Calculated properties

When triclinic Nb<sub>7</sub>B<sub>6</sub>S (space group P-1, No. 2) (distant pair) is calculated with r²SCAN+SOC (remark: doubtful: it includes the strain energy of another functional's geometry), the interaction energy of the pair (negative for attraction) is 0.132 eV.
We ran HSE12 on orthorhombic In<sub>7</sub>FeP<sub>8</sub> (space group Fmm2, No. 42) (dopants close together) (remark: doubtful: it includes the strain energy of another functional's geometry) and found that its interaction energy of the pair (negative for attraction) is 4.352 eV.